Calculated properties

We ran r²SCAN+rVV10 on P21/c Hf0.5Zr0.5O2 with 3.12% of the cations replaced by Ba and 6.25% by Ta (stress-free, one quasi-random Zr15Hf14Ta2BaO64 cell) (remark: not checked against measurements) and found that its Hill bulk modulus is 170 GPa and its Hill shear modulus is 94 GPa.

When GaAlAs2:Be (P-4m2, [Be] = 6.8×10²⁰ cm⁻³, 6.25% of Al sites) (ordered alloy, periodic array of neutral dopants, at the undoped r2SCAN lattice, no spin-orbit coupling) is calculated with r²SCAN (remark: the same calculation in HSE06 missed its lab check), the calculated change in the band gap (undoped host with as many holes in jellium) is 0.013 eV, the rise of the absorption edge (undoped host with as many holes in jellium) is 0.275 eV, the optical effective mass (undoped host with as many holes in jellium) is 0.486 m_e and the unscreened plasma energy (undoped host with as many holes in jellium) is 1.39 eV.

When O interstitial in 10:1:1 (In:Ga:Zn) amorphous In-Ga-Zn oxide (at a site where it rests at charge 0 as a peroxide ion, with O bonded to In at 2.17 Å, In at 2.21 Å, and O bonded to In at 2.16 Å, In at 2.24 Å, Fermi level at the conduction band minimum, against ½O2) is calculated with DD-PBE0 (remark: a learned potential made the glass; not checked against measurements, and a related check on crystals missed; a single hole may be bound too weakly; one site in one model), the formation energy (charge -1) is 0.53 eV.

We ran r²SCAN on an ordered alloy with yttrium at a site fraction x = 1/16 on the ruthenium sublattice of ruthenium metal (Ru) (P6_3/mmc) (neutral Ru15Y cell of symmetry P-6m2, in tension along [0001], other stresses relaxed) (remark: run without spin, though a magnetic state lies lower at the highest stress) and found that its strain energy (at 1% tensile strain) is 1.9 meV/atom, its strain energy (at 2.5% tensile strain) is 11.2 meV/atom, its strain energy (at 5% tensile strain) is 42.2 meV/atom, its strain energy (at 7.5% tensile strain) is 87.9 meV/atom, its strain energy (at 10% tensile strain) is 142.2 meV/atom and its strain energy (at 12.5% tensile strain) is 199.6 meV/atom.

We ran binary-encounter-Bethe (BEB) theory on G0W0 levels//ωB97X-D3(BJ) on gaseous RhFCl2 (name: dichlorofluororhodium) (remark: not checked against measurements) and found that its electron-impact ionization rate coefficient (Maxwellian electrons, kT = 2 eV) is 2e-16 m³/s, its electron-impact ionization rate coefficient (Maxwellian electrons, kT = 3 eV) is 2e-15 m³/s, its electron-impact ionization rate coefficient (Maxwellian electrons, kT = 5 eV) is 1.5e-14 m³/s and its electron-impact ionization rate coefficient (Maxwellian electrons, kT = 10 eV) is 8.3e-14 m³/s.

We ran HSE06 on H in an interstitial position neighboring a Zn-on-Al substitution in aluminum nitride (AlN) (net spin 1 μB at charge -1 and 0 μB at charge -2) (remark: one charge is never the lowest (negative U); the pair isn't bound at some charges) and found that its mass-weighted displacement ΔQ between the charge states (-1/-2) is 1.52 amu^½ Å and its largest displacement of an atom between the charge states (-1/-2) is 0.29 Å.

We ran PW6B95-D3(BJ) on a saddle from the learned potential OrbMol-v2 on the gas-phase oxidative addition RuCl4 + N2H4 → Ru(NH2)2Cl4 (remark: not checked against measurements; DFT didn't confirm this saddle; a ground state's spin is unsure) and found that its transition-state electronic energy relative to the separated reactants (singlet path, step 2 of 2) is 106.1 kJ/mol.

When Ge on Zr's site next to Sr on Zr's site in monoclinic ZrO2 (P21/c) (charge -1, spin 1/2, about C1 symmetry, nucleus: Zr with 7 O at 2.00 to 2.36 Å, 2.15 Å from the atom with the most spin) is calculated with HSE06 (remark: this charge is never the stable one; the isotropic part is numerically unsure by about 3 MHz; the isotropic part lacks core polarization), the isotropic ⁹¹Zr hyperfine coupling a is 13.0 MHz.

When the reaction Cl(g) + H* → HCl(g) (abstraction by a radical) at a surface C atom on C(110):H diamond (1.07 nm² cell) is calculated with r²SCAN+rVV10 (remark: this method missed its lab check on barriers; no saddle was found; the surface has already gained unpaired spins), the activation barrier (from the adsorbed state) is 0.87 eV.

When an O atom (bonded to 1 H at 0.97 Å and 3 Hf at 2.21 to 2.41 Å; bonded to the added H; 2.9 Å into the amorphous HfO2 from the interface) at interstitial H (charge +1; 3.3 Å into the amorphous HfO2 from the interface) in a stack of HfO2 on InGaZnO4 (both amorphous) is calculated with PBEsol ΔSCF on HSE06 geometries (remark: atoms' shifts narrowly missed their lab check; one small model of the interface), the core-level O 1s binding-energy shift (relative to the same atom without the defect) is 2.01 eV, the initial-state part of the O 1s shift (relative to the same atom without the defect) is 1.35 eV and the final-state (screening) part of the O 1s shift (relative to the same atom without the defect) is 0.66 eV.

When an O atom (bonded to 2 In and 1 Ga; 2.63 Å from the defect) at an O vacancy (charge +2; the missing O was bonded to 4 In; nearest metals In at 2.3 Å, In at 2.4 Å, In at 2.6 Å, In at 2.7 Å and Ga at 3.3 Å) in a-InGaZnO (In:Ga:Zn = 3:2:1) is calculated with r²SCAN (remark: not checked against measurements; a learned potential made the glass; the structure isn't a minimum in HSE06; without the cell's charged background, about 0.2 eV higher per unit of positive charge; with the core hole its sign may differ), the initial-state O 1s binding-energy shift (relative to its element's mean in the defect-free film) is 0.68 eV and the initial-state O 1s binding-energy shift (relative to the same atom without the defect) is 0.33 eV.

We ran r²SCAN on r²SCAN+rVV10 geometries on 2H-MoS2 (space group P63/mmc) with I replacing 2.08% of the S atoms (7.7×10²⁰ cm⁻³) (bulk layered crystal, periodic array of neutral dopants, at the undoped r2SCAN+rVV10 lattice, no spin-orbit coupling) (remark: not checked against measurements; its carriers are neither clearly free nor bound) and found that its shift on doping of the lowest level into which the conduction band edge splits (majority spin) is -0.280 eV, its spectral weight of the lowest level into which the conduction band edge splits (majority spin) is 26 %, its shift on doping of the second-lowest level into which the conduction band edge splits (majority spin) is -0.028 eV and its spectral weight of the second-lowest level into which the conduction band edge splits (majority spin) is 62 %.

When Li on Si's site in 3C-SiC (F-43m) (charge -1, 2 unpaired electrons) is calculated with HSE06 (remark: rough, as its electronic state depends on the k-points), the on-site force constant of Li (softest direction) is 4.4 eV/Å², the on-site force constant of Li (intermediate direction) is 4.8 eV/Å² and the on-site force constant of Li (stiffest direction) is 7.8 eV/Å².

We ran r²SCAN on Hf_i diffusion in sapphire (aluminium oxide) (path: the lowest for long-range travel along one line, charge +2) (remark: not checked against measurements) and found that its migration barrier is 2.80 eV, its migration volume (positive if pressure raises the barrier) is 0.4 Å³, its slope of the migration barrier with tensile biaxial strain in the (001) plane is -65 meV/%, its slope of the migration barrier with tensile strain under uniaxial stress along [100] (minimum over orientations) is -76 meV/% and its slope of the migration barrier with tensile strain under uniaxial stress along [100] (maximum over orientations) is 29 meV/%.

We ran HSE06 on the vacancy neighboring a substitutional Mg dopant in cubic diamond (carbon) (charge +1, spin 3/2, about C2h symmetry, nucleus: C with 4 C at 1.53 to 1.54 Å, 2.41 Å from the atom with the most spin, mean of 4 alike) (remark: a state with opposed spins is lower; the ground state is unsure) and found that its principal ¹³C hyperfine value (smallest in size) is 6.75 MHz, its principal ¹³C hyperfine value (middle in size) is 6.81 MHz, its principal ¹³C hyperfine value (largest in size) is 12.1 MHz and its core-polarization part of the isotropic ¹³C hyperfine coupling is -1.60 MHz.

We ran PBE0-D3(BJ)/SMD//B3LYP-D4 on the aqueous cleavage of the Si-N bond of Si(NH2)3-NH2 (a cluster model of silicon nitride) by acid hydrolysis with H3O⁺ (6 further explicit waters, etchant at 1 mol/L, associative path) (remark: this method missed its lab check; ωB97M-V's Si-N barriers are far below those from measured etch rates) and found that its Gibbs energy barrier at 25 °C (largest rise from the reactants or any minimum reached first, even off the path) is 40.1 kJ/mol and its log10 of the Eyring rate per bond in s⁻¹ (25 °C, 1 mol/L of etchant) is 5.8.

We ran dielectric-dependent range-separated hybrid r²SCAN on Cd on B's site beside a vacancy of N in free-standing monolayer h-BN (remark: such values missed their lab check) and found that its transition level above valence band (+1/0) is 0.81 eV, its transition level relative to the vacuum level (+1/0) is -7.04 eV, its transition level above valence band (0/-1) is 6.02 eV and its transition level relative to the vacuum level (0/-1) is -1.83 eV.

We ran HSE06 on r²SCAN+rVV10 geometries on polar orthorhombic (space group No. 29) HfO2 with La on 6.25% of cation sites, compensating V_O on 1.56% and uncompensated V_O on 1.56% of O sites (stress-free, one quasi-random Hf30La2O62 cell, uniform polarization reversal with oxygen crossing the cation planes, through Pbcm) (remark: not checked against measurements; an electronic state is unsure; a structure wasn't relaxed in its final electronic state; sensitive to the k-mesh or electronic state) and found that its switching barrier is 162.7 meV per formula unit.

We ran r²SCAN+rVV10 on an N atom (in C8H18N2W; bonded to C and W) of the adsorbed product of the step O-H* + O-W(NtBu)2(NMe2)* → (O)2W(NtBu)2* + HNMe2 (earlier: W(NtBu)2(NMe2)2 binds at O-H and loses NMe2 as HNMe2) on amorphous InGaZnO4 with a surface OH density of 6.9 nm⁻² (coverage 0.86 per nm²) (remark: one small patch, and a learned potential made the glass; the surface is metastable, as it has a lower form; the product may have lower forms) and found that its bond length N-C is 1.44 Å, its bond length N-W is 1.75 Å and its height above the adsorbate-free surface's top heavy atom is 1.5 Å.

We ran rev-vdW-DF2 on an ordered monolayer of the thiol C11H25NS (R-SH → RS* + H*, R = 11-aminoundecyl, H* on a surface anion) on (001) face of bare monoclinic WO3 (3.69 molecules per nm², 2 per cell) (remark: not checked against measurements; protons moved, so the layer isn't quite the equation's product) and found that its reaction energy per molecule (from the uncoated surface and the gas, negative if favourable) is -1.84 eV and its reaction energy per area (from the uncoated surface and the gas, negative if favourable) is -6.8 eV/nm².

We ran r²SCAN+rVV10 on the etch step (*Ge)2Ge(OH)2 + H2O(g) → (*Ge)Ge(OH)3 + *GeH (H2O breaking the Ge-Ge back bond; once the site has reacted with 1 H2O) on Ge(111) with a single hydrogen atom chemisorbed on each first-layer germanium atom (1.25 nm² cell) and found that its zero-point correction to the activation barrier (from the adsorbed state) is -0.16 eV, its zero-point correction to the transition-state energy (relative to the separated reactants) is -0.06 eV, its zero-point correction to the adsorption energy before reaction is 0.11 eV and its zero-point correction to the reaction energy (from the separated reactants to the product) is -0.01 eV.

When the gas-phase protolysis PtCl2(CO)2 + (CH3)2NNH2 → Pt(CH3N(CH3)NH)Cl(CO)2 + HCl is calculated with PW6B95-D3(BJ)//ωB97X-D3(BJ) (remark: the same calculation in ωB97M-V missed its lab check on transition metals' reaction enthalpies), the reaction enthalpy at 298 K is 51.3 kJ/mol.

When a Zn atom (bonded to 4 O at 1.92 to 2.05 Å) (the lower in coupling of 2 such) in amorphous oxide of In and Zn in the atomic ratio 1:2 (defect-free, quenched sample 5) is calculated with HSE06 on r²SCAN geometries (remark: such values missed their lab check; a learned potential made the glass), the quadrupole coupling C_Q of ⁶⁷Zn is -25.4 MHz.

We ran r²SCAN on a S-on-O substitution neighboring a Li-on-Ga substitution in beta-gallia (charge +2, at a 6-fold site of Ga and a 4-fold site of O, C1 but nearly Cs symmetry, atom: the defect's S, with 2 O, 1 Li and 1 Ga as neighbours) and found that its single-atom (Einstein) wavenumber (stiffest axis, with all other atoms held) is 558 cm-1, its single-atom (Einstein) wavenumber (middle axis, with all other atoms held) is 538 cm-1 and its single-atom (Einstein) wavenumber (softest axis, with all other atoms held) is 342 cm-1.

We ran PBE0-D3(BJ)//ωB97X-D3(BJ) on the gas-phase protolysis SiH(CH3)3 + CH3C(O)OH → SiH(CH3)2(OC(CH3)(O)) + CH4 (remark: the same calculation in ωB97M-V missed its lab check on activation energies) and found that its activation enthalpy at 298 K (from separated reactants, singlet path) is 145.3 kJ/mol.

We ran harmonic transition-state theory on r²SCAN+rVV10//rev-vdW-DF2 on the surface reaction CH3CH(CH3)OH_ads → CH3CH(CH2)OH_ads + H_ads on Mo(110) with 10.7 × 10¹⁴ cm⁻² of preadsorbed O (1.12 nm² cell) (remark: the same calculation in rev-vdW-DF2 missed its lab check on clean surfaces' barriers; the layer has a lower arrangement that the search missed; the barrier may be too high, as the path starts above the reactants' lowest state; may be too fast, as any rise to the separated fragments isn't counted) and found that its log10 of the forward rate constant in s⁻¹ (200 °C) is -2.4, its log10 of the forward rate constant in s⁻¹ (300 °C) is 0.1 and its log10 of the forward rate constant in s⁻¹ (400 °C) is 1.9.

When one boron atom captured by a single vacancy in nickel (Ni) (Fm-3m) (ferromagnetic, B next to 8 Ni) is calculated with PBEsol on rescaled RPBE geometries (remark: not checked against measurements), the binding energy of interstitial B to the vacancy (positive if they attract, without zero-point energy) is 1.19 eV and the binding energy of interstitial B to the vacancy (positive if they attract, with zero-point energy from RPBE) is 1.26 eV.

When an Er-on-Ba substitution in tetragonal barium titanium oxide is calculated with HSE06 (remark: the perfect host is probably unstable at 0 K; a further charge may be stable; this method missed its lab check), the highest stable charge is 1 e and the lowest stable charge is 0.00 e.

When Zr segregated at the Σ9 (114)[1-10] symmetric tilt grain boundary in fcc Cu (one solute atom per 1.08 nm²) is calculated with PBEsol (remark: the same calculation in r2SCAN missed its lab check), the segregation energy from a substitutional site in bulk Cu (negative if bound) (most stable site) is -0.94 eV.

We ran HSE06 on substitutional tantalum on the tungsten sublattice of an unsupported 2H-WSe2 monolayer at 4% tensile biaxial strain (remark: such sites, shapes and spins missed their lab check) and found that its distance from the Ta atom to its nearest neighbour, Se (charge -1) is 2.59 Å and its Bader charge of the Ta atom (charge -1) is 1.69 e.

When the SiI2N(CH3)2* → SiIN(CH3)2* + I* step on ZrSi2(021) with Si termination and axes c < a < b is calculated with rev-vdW-DF2 (remark: not checked against measurements), the reaction energy (each species adsorbed separately) is -0.84 eV.

We ran HSE06 on r²SCAN geometries on a Zn atom (bonded to 3 O and 1 H; to 3 O without the defect; 1.79 Å from the defect) at interstitial H (charge -1; as H on metal; nearest metals Zn at 1.7 Å, Zn at 1.8 Å, Zn at 1.9 Å, Zn at 2.6 Å and Zn at 3.3 Å) in amorphous oxide of Ga and Zn in the atomic ratio 1:2 (remark: such values missed their lab check; a learned potential made the glass; usually not the lowest form at this charge) and found that its quadrupole coupling C_Q of ⁶⁷Zn is 22.3 MHz.